Computed values

Q: What does r²SCAN give for Eu2RuRh4B4 (Fmmm, orthorhombic)?
A: The calculated band gap is 0.0 eV.

Q: What does r²SCAN+U give for AgCrF3 (P-1, triclinic)?
A: The calculated band gap is 0.5 eV.

Task: estimate the r²SCAN result for PuW2O7 (Cmc21, orthorhombic).
Answer: calculated band gap 0.0 eV

Task: estimate the HSE06 result for LiSrNbO4 (I-4, tetragonal).
Answer: calculated band gap 6.5 eV

Task: estimate the r²SCAN+rVV10 result for Li2SeBr6 (P-31m, trigonal).
Answer: calculated band gap 2.5 eV

Task: estimate the PBE result for Cu3Ta4S8 (R3m).
Answer: calculated band gap 0.0 eV

Q: What does HSE06 give for VNiGa (F-43m, cubic)?
A: The calculated band gap is 0.5 eV.

Q: What does r²SCAN give for RbK3Cl5 (C2/m, monoclinic)?
A: The calculated band gap is 3.1 eV.

Q: What does HSE06 give for Y2GeI2 (R-3m)?
A: The calculated band gap is 0.6 eV.

Q: What does HSE06 give for NaMnF4 (P21/c, monoclinic)?
A: The calculated band gap is 3.9 eV.

Q: What does r²SCAN give for K2Pt3Pb (P63/mmc, hexagonal)?
A: The calculated band gap is 0.0 eV.

Task: estimate the HSE06 result for bismuthyl fluoride (BiOF) (R-3m, rhombohedral).
Answer: calculated band gap 4.2 eV
Experimentally, BiOF (P4/nmm) has a band gap of 3.4 eV.

Task: estimate the HSE06 result for K4BaO3 (I-4m2, tetragonal).
Answer: calculated band gap 3.1 eV

Q: What does HSE06 give for CaGeF6 (R-3)?
A: The calculated band gap is 8.8 eV.

Q: What does HSE06 give for Ra2MnO4 (Fmm2, orthorhombic)?
A: The calculated band gap is 1.8 eV.

Task: estimate the PBE result for CsY2Au2 (I4/mmm).
Answer: calculated band gap 0.0 eV

Q: What does DD-r²SCANH give for KOCN (R3m)?
A: The calculated band gap is 8.7 eV.

Task: estimate the PBE result for ThURh2 (F-43m, cubic).
Answer: calculated band gap 0.0 eV

Task: estimate the r²SCAN+rVV10 result for zirconium silicon selenide (ZrSiSe) (P4/nmm, tetragonal).
Answer: calculated band gap 0.0 eV

Task: estimate the r²SCAN result for diboron trioxide (B2O3) (C2, monoclinic).
Answer: calculated band gap 7.1 eV
In experiments on B2O3 (amorphous), the optical gap is 7.2 eV.

Task: estimate the r²SCAN result for CeNi6Si2 (Cmcm, orthorhombic).
Answer: calculated band gap 0.0 eV

Task: estimate the GW (G0W0 from r²SCAN) result for half-Heusler LiMgBi (start: r²SCAN).
Answer: calculated band gap 1.5 eV
When it is measured, the band gap is 0.4 eV (antifluorite type).

Q: What does HSEsol give for BaMg5As4 (I-4m2, tetragonal)?
A: The calculated band gap is 1.6 eV.

Task: estimate the HSE06 result for LiLuO2 (R-3m, rhombohedral).
Answer: calculated band gap 4.5 eV

Task: estimate the HSE06 result for dicalcium germanate (Ca2GeO4) (Cmce, orthorhombic).
Answer: calculated band gap 5.2 eV

Q: What does r²SCAN+U give for Li5Co2F12 (P312)?
A: The calculated band gap is 1.8 eV.

Q: What does HSE06 give for Rb4Ge9 (I4mm, tetragonal)?
A: The calculated band gap is 1.8 eV.

Q: What does HSE06 give for PtSeS (P3m1, trigonal)?
A: The calculated band gap is 0.7 eV.

Task: estimate the HSE06 result for BeCO3 (R3).
Answer: calculated band gap 6.7 eV

Task: estimate the r²SCAN result for B1 carborundum.
Answer: calculated band gap 0.0 eV
In the lab, SiC (4H, P63mc) shows a band gap of 3.28 eV.

Q: What does HSE06 give for Hg5Al2I2Br6 (P-1, triclinic)?
A: The calculated band gap is 1.5 eV.

Q: What does HSE06 give for Ba(OH)Cl·2H2O (P4/nmm, tetragonal)?
A: The calculated band gap is 6.6 eV.